Simulation summary

1. InGaZnO$_{4}$ in the amorphous state, O atom (bonded to 2 In, 1 Ga and 1 Zn; to 2 In and 1 Zn without the defect; 2.42 Å from the defect) at an O vacancy (charge +2; the missing O was bonded to 1 In, 1 Ga and 2 Zn; nearest metals Ga at 2.0 Å, Zn at 2.1 Å, Zn at 2.2 Å, In at 2.4 Å and Ga at 3.5 Å): HSE06 on r2SCAN geometries (remark: such values missed their lab check; a learned potential made the glass) oxygen-17 quadrupolar coupling C_Q 2.83 MHz